At the transition-state theory on r²SCAN+rVV10 level, a single Hf adatom at a B step (with a triangular microfacet) of Ag(111) (remark: this method missed its lab check on barriers; a lower route may have been missed; the adatom is metastable, as it's lower once it enters or rearranges the surface) shows a k_hop,down per path (T = 25 °C) of 0.095 s⁻¹, a k_hop,down per path (T = 100 °C) of 41 s⁻¹, a k_hop,down per path (T = 250 °C) of 42000 s⁻¹ and a k_hop,down per path (T = 400 °C) of 1.9e+06 s⁻¹.

According to transition-state theory on PBEsol with r²SCAN+rVV10's prefactor, a single Mo adatom at a B step (with a triangular microfacet) of Ir(111) (remark: the same calculation in r2SCAN+rVV10 missed its lab check on barriers; the adatom is metastable, as it's lower once it enters or rearranges the surface) has a k_hop,down per path (T = 25 °C) of 23 s⁻¹, a k_hop,down per path (T = 100 °C) of 4200 s⁻¹, a k_hop,down per path (T = 250 °C) of 1.5e+06 s⁻¹ and a k_hop,down per path (T = 400 °C) of 4e+07 s⁻¹.